First-principles data

Within DFT-r2SCAN, ZnGaGeN3 (#4) (temperature: 300, grain: 1000) is found to have a c-axis κ_lat at 300 K from first-principles Boltzmann transport (r²SCAN) of 74.90 W m⁻¹ K⁻¹.